Computed values

- ordered PbS₀.₅Se₀.₅ (R3̄m), (112̄0) surface, 8.6 Å film: DFT-LDA (remark: doubtful: it includes the strain energy of another functional's geometry) E_surf 0.52 J m-2
- ordered Mg₀.₅Zn₀.₅O (R3m), (112̄0) surface, 6.5 Å film: PET-OMat-S (machine-learned potential) E_surf 1.11 J m-2
- PbSnTe2 (P4/mmm), (110) surface, 6.4 Å film: DFT (PBEsol) E_surf 0.18 J m-2
- bcc Au, (110) surface, 4.6 Å film: optB88-vdW E_surf 1.30 J m-2; vs lab value: Au (Fm-3m): mean surface energy 1.41 J/m² (near melting point)
- SnSeTe (P3m1), (112̄0) surface, 4.1 Å film: DFT (PBE) (remark: doubtful: it includes the strain energy of another functional's geometry) E_surf 0.33 J m-2
- niobium arsenide (NbAs) (I4₁md), (110) surface, 7.3 Å film: DFT (PBE) (remark: doubtful: it includes the strain energy of another functional's geometry) E_surf 1.86 J m-2
- NaCl-type SrO, (110) surface, 5.4 Å film: DFT (PBEsol) (remark: doubtful: it includes the strain energy of another functional's geometry) E_surf 1.41 J m-2
- Cs2PdI6 (I4/mmm), (100) surface, 4.6 Å film: r2SCAN meta-GGA E_surf 0.14 J m-2